ordered Hg0.25Cd0.75Te [I-42m, No. 121]; LAK; energy of formation -0.47 eV/atom
Hg3PbS2Te2 [R3m, No. 160]; r2SCAN; volume 32.8 Å³/atom
BiScSr2O6 [I4/m, No. 87]; LDA; calculated smallest direct gap 2.098 eV
Cd4S2SeTe [I-42m]; r2SCAN; lowest optical phonon at the zone centre (negative if imaginary) 45.39 cm⁻¹
rocksalt CaO, +3.6% shear strain between [110] and [001]; PET-OMat-S+D3(BJ) (machine-learned potential); energy relative to the unstrained cell 3.985 meV/atom; shear stress 2.579 GPa
Ga6AuLa [P4/mmm, No. 123], +2% biaxial strain in the (100) plane; PBEsol (remark: without LO-TO splitting); top optical phonon 247 cm-1
V3Se2 [I4/mmm, No. 139]; vdW-DF3-opt2; density of states within about 0.2 eV of the Fermi level 0.696 states/eV per atom
PtNiMnSc [F-43m, No. 216]; LDA; volume 14.3 Å³/atom